Crystal & Space group & Case & Functional & Remark & Result \\
\hline
Sc$_4$Rh$_2$AuCu & #166 & - & r2SCAN & - & lattice parameter a 4.609 Å; c-axis lattice parameter 22.66 Å \\
PbVAsO$_6$ & #149 & - & r2SCAN & - & lattice parameter a 4.968 Å; c-axis lattice parameter 5.365 Å \\
Hf$_2$Co$_3$Ge & #194 & - & r2SCAN & - & lattice parameter a 4.993 Å; c-axis lattice parameter 7.635 Å; D$_{calc}$ 12.22 g/cc; mean distance to the closest neighbouring atom 2.531 Å; shortest interatomic distance 2.415 Å \\
trilayer nickelate La438 & - & phosphorus-on-nickel substitution (site 2 of 2), substitution level 1/6 & r2SCAN & - & lattice parameter a 3.992 Å; c-axis lattice parameter 26.14 Å; average bond length at the dopant site (4 nearest neighbors) 2.037 Å; volumetric strain based on volume per atom 2.439 % \\
Rh$_2$Si & #62 & gallium-on-silicon substitution, substitution level 1/8 & r2SCAN & - & lattice parameter a 5.415 Å; length of lattice vector b 3.941 Å; c-axis lattice parameter 7.423 Å; average bond length at the dopant site (10 nearest neighbors) 2.617 Å; volumetric strain based on volume per atom 0.447 % \\
Ti$_5$Nb$_3$CN$_7$ & #8 & tungsten-on-titanium substitution (site 3 of 4), substitution level 1/10 & r2SCAN & - & lattice parameter a 6.091 Å; length of lattice vector b 8.660 Å; c-axis lattice parameter 6.124 Å; average bond length at the dopant site (6 nearest neighbors) 2.180 Å; volumetric strain based on volume per atom 0.415 % \\
Mg3Ag2Al7 & R-3m & - & r2SCAN & doubtful: the cell's symmetry or starting geometry may have kept it from a lower structure & lattice parameter a 5.425 Å; c-axis lattice parameter 25.87 Å \\
lonsdaleite silicon & - & substitutional manganese, substitution level 1/72 & r2SCAN & - & lattice parameter a 3.837 Å; c-axis lattice parameter 6.342 Å; average bond length at the dopant site (4 nearest neighbors) 2.415 Å; volumetric strain based on volume per atom 0.231 % \\